{"compound": "BiAs5Sb2Se4Te8", "space_group": "No. 6", "method": "B1WC", "remark": "doubtful: it includes the strain energy of another functional's geometry", "alloy formation enthalpy from the R3m parent compounds Bi3SbSe2Te4 and As3SbSe2Te4 [meV/atom]": 11.94}